DFT results

Calculations on initially bare Co(0001), after adsorbing 9.5 H per nm² (0.63 nm² cell) with r²SCAN+rVV10 (remark: from a provisional projection) yield an average per-bond ICOHP of a 3-fold cobalt-coordinated hydrogen adatom at an fcc site (H–Co bonds) of -1.43 eV and a mean ICOBI bond order of the H–Co bonds of an fcc-site H adatom bonded to 3 Co of 0.20.